We ran LAK on r2SCAN geometries on a Zn atom (with a share of the trapped electrons; neighbours O at 1.97, 2.04 and 2.12 Å; nearest metal Ga at 2.42 Å; 1.68 Å from the defect) at an O vacancy (charge 0; the missing O was bonded to 1 In, 1 Ga and 1 Zn; nearest metals Zn at 1.7 Å, Ga at 1.7 Å, In at 2.5 Å, Ga at 2.6 Å and In at 2.9 Å) in amorphous InGaZnO4 (remark: such values missed their lab check; a learned potential made the glass; includes a lasting rearrangement of the glass) and found that its nuclear quadrupole coupling constant C_Q of ⁶⁷Zn is 17.9 MHz and its quadrupolar asymmetry is 0.31.